With TASK, we obtain for AuAlSe2 (R-3m) a hole effective mass m_h* harmonically averaged over directions of 0.522 m_0.

With TASK, we obtain for Zn2SeTe (I-42d) a hole effective mass m_h* harmonically averaged over directions of 0.377 m_0.

Calculations on LuCu2GaS4 (I-4) with MVS (remark: doubtful) yield a hole effective mass m_h* harmonically averaged over directions of 2.412 m_0.

Calculations on Li3Lu2ScSe6 (P-31m) with mBJ yield a hole effective mass m_h* harmonically averaged over directions of 0.475 m_0.

With HISS, we obtain for BaNb2O6 (Pbam) (remark: doubtful) a hole effective mass m_h* harmonically averaged over directions of 1.686 m_0.

With OFR2, we obtain for GaVO4 (P2/c) (remark: doubtful) a hole effective mass m_h* harmonically averaged over directions of 1.057 m_0.

Calculations on KInMo2O8 (P-3m1) with TASK (remark: doubtful) yield a hole effective mass m_h* harmonically averaged over directions of 3.101 m_0.

Calculations on Zr3TiN4O2 (Amm2) with r²SCAN+D3(BJ)-ATM (remark: doubtful) yield a hole effective mass m_h* harmonically averaged over directions of 0.586 m_0.

With r²SCAN+D3(BJ), we obtain for Zr2TiS3H3Cl3 (Cm) a hole effective mass m_h* harmonically averaged over directions of 0.928 m_0.

Calculations on CdMnS2 (Pmm2) with r²SCAN+rVV10 (remark: not the ground state) yield a hole effective mass m_h* harmonically averaged over directions of 0.421 m_0 and a maximum spin magnetic moment on a single atom of 4.432 Bohr magnetons.

Calculations on Ba4Cd2BiAsSb2 (Pm) with DFT-r2SCAN yield a hole effective mass m_h* harmonically averaged over directions of 0.359 m_0.

Calculations on CsLiHgTe2 (I-4m2) with mTASK (remark: doubtful) yield a hole effective mass m_h* harmonically averaged over directions of 0.534 m_0.

Calculations on K2AlH5 (P4/mmm) with SCAN yield a hole effective mass m_h* harmonically averaged over directions of 0.944 m_0.

With r²SCAN+D3(BJ), we obtain for SrLi6F8 (R-3) a hole effective mass m_h* harmonically averaged over directions of 4.455 m_0.

Calculations on NaCaYF6 (P3) with WC (remark: doubtful) yield a hole effective mass m_h* harmonically averaged over directions of 4.360 m_0.

With HLE16, we obtain for CsKLi2Cl4 (Cmmm) (remark: doubtful) a hole effective mass m_h* harmonically averaged over directions of 2.349 m_0.